DFT results

γ′-TaCo3, (110)-plane biaxial strain: -1.5%
functional: BLYP
density of states within about 0.2 eV of the Fermi level: 0.998 states/eV per atom
mean Fermi velocity: 2.517 10⁵ m/s
energy relative to the unstrained cell: 7.882 meV/atom
mean in-plane stress, positive in tension: -6.853 GPa